First-principles data

Crystal  System  Theory  Remark  Electric quadrupole coupling constant C_Q of the O-17 nucleus [MHz]
amorphous InGaZnO₄  O atom (bonded to 2 In and 1 Ga; 3.07 Å from the defect) at an O vacancy holding one H (charge -1; as H on metal; the missing O was bonded to 3 In and 1 Ga; nearest metals Ga at 1.5 Å, Zn at 1.9 Å, Ga at 2.2 Å, Zn at 3.2 Å and Ga at 3.3 Å)  LAK on r²SCAN geometries  such values missed their lab check; a learned potential made the glass; metals trap two of the electrons, and in HSE06 such forms are almost never as stable as charge +1  -5.10